compound & space group & system & functional & remark & result \\
\hline
TiAl3 & P63/mmc & neutral He interstitial, 48-atom cell, Al-rich & PET-MAD-S 1.6 (machine-learned potential) & - & energy of formation 3.33 eV \\
Ge4 Ni3 Pt1 & Pm & - & DFT (PBEsol) & - & formation enthalpy -0.41 eV/atom \\
C1 Ga4 N3 Ti8 & P3̄m1 & - & DFT-LDA & doubtful: it includes the strain energy of another functional's geometry & formation enthalpy -1.40 eV/atom \\
ordered Ta₀.₅Nb₀.₅Ni₃ & Cmmm & - & DFT (PBEsol) & - & volume per atom 11.9 Å3/atom \\
Si2GeSn & Fmm2 & (010) surface, 9.7 Å film, hydrogen-capped & EV93 & - & computed direct gap Eg,dir 1.092 eV \\
Bi4 Mg5 Sr1 & P3̄m1 & lutetium substituting for strontium (LuSr), 1 in 4 & hybrid DFT (HSE06) & - & computed occupied-unoccupied gap 0.000 eV \\
Mn1 S4 Se2 Ta2 & P3m1 & vanadium substituting for tantalum (site 1 of 2), 1 in 8 & r2SCAN+rVV10 & not the ground state & unit-cell edge length a 3.342 angstrom; c lattice constant 18.99 angstrom; average of the 6 shortest interatomic distances from the doping site 2.441 angstrom; ΔV_atom/V_atom -0.514 % \\
Cd1 O6 Pt1 Rh2 & Cmmm & neutral missing rhodium atom (VRh), 30-atom cell, from the pure elements & OFR2 & doubtful: it includes the strain energy of another functional's geometry & energy of formation 4.57 eV \\
In2 S7 Sn3 & P2₁/m & neutral missing tin atom (VSn) (site 1 of 3), 48-atom cell & rev-vdW-DF2 & - & computed width of the largest electronic gap close to EF 0.360 eV; computed occupied-unoccupied gap 0.288 eV \\
ordered Ba₀.₈Ca₀.₂F₂ & I4/m & (100) surface, 9.5 Å film & DFT (PBEsol) & - & ionization potential (IP) 5.17 eV \\
Al2 Co2 Si1 & P3̄m1 & indium substituting for aluminum (InAl), 1 in 12 & hybrid DFT (HSE06) & - & density of electronic states g(E) within roughly 0.4 eV on either side of the Fermi level 0.431 states/eV per atom \\
Ga2 Ti1 Zr2 & P4/mbm & (100) surface, 3.5 Å film & DFT (PBEsol) & - & magnetic moment per atom 0.20 μB/atom \\